DFT results

At the M05 level, Zn5MgS6 [C222] (-1% uniaxial strain parallel to [001]) shows a calculated band gap of 4.45 eV. According to MACE-MPA-0 (machine-learned potential), Ti5Sc3N8 [R-3m] (+2% [1-100] uniaxial strain, lateral dimensions fixed) has an E_strain of 5.563 meV per atom and a uniaxial stress (tension positive) of 8.493 GPa. According to MACE-MPA-0 (machine-learned potential), Zn2Pd [C2/m] has an atomic volume of 14.5 Å^3/atom. According to vdW-DF-cx, Sb2Ga2SSe5 [P-3m1] (+1% uniaxial strain along [11-20], other dimensions held) has an electronic density of states near the Fermi level (within about 0.2 eV) of 0.168 states/eV per atom.